Simulation summary

Q: What does r2SCAN+D3(BJ)-ATM give for Y2CdS4 thiospinel (remark: without LO-TO splitting)?
A: The top zone-centre optical mode is 341 cm⁻¹.

Experiment gives unstrained ZnTe (F-43m) an electronic permittivity of 7.4.
Q: What does GGA-PBEsol give for ZnTe (+1.5% biaxial strain parallel to (110), zero out-of-plane strain) (remark: doubtful)?
A: The orientationally averaged electronic relative permittivity εr,∞ is 9.189.

Task: estimate the HSEsol result for YGaAl2N4 in #156 (-2% [0001] uniaxial strain).
Answer: calculated minimum direct energy gap 3.594 eV

Task: estimate the HSE06@PBE result for K2Se3 in Pnma (on the lattice of K2Te3).
Answer: calculated minimum direct energy gap 1.970 eV